- bare Si(100) slab with p(2×2) dimer buckling, surface Si atom (bonded to 3 Si, and to O of the adsorbate; 0.4 Å below the adsorbate-free surface's top heavy atom) beside intact adsorbed Mo(CO)6, 0.85 nm⁻² coverage: r2SCAN+rVV10 (remark: at best metastable, as a reacted form is lower) shortest bond length Si-Si 2.35 Å, longest bond length Si-Si 2.40 Å, bond length Si-O (to the adsorbate) 1.95 Å